{"compound": "GaNiV", "space_group": "P6₃/mmc, no. 194", "system": "(10-10) surface plane, t_film = 10.7 Å", "method": "PET-OMAD-S (machine-learned potential)", "surface energy [J/m2]": 2.20}
{"compound": "ZrHgS2", "space_group": "R-3m", "system": "(11-20) surface, 7.2 Å film", "method": "r2SCAN", "surface energy [J/m2]": 0.57}
{"compound": "Tl₂Na₃Br₅", "space_group": "C2/m, no. 12", "system": "(100) surface plane, t_film = 18.9 Å", "method": "r2SCAN", "surface energy [J/m2]": 0.23}
{"compound": "orthorhombic FeLuO₃", "space_group": "Pnma, no. 62", "system": "(100) surface plane, t_film = 11.0 Å", "method": "HSE06", "surface energy [J/m2]": 1.24}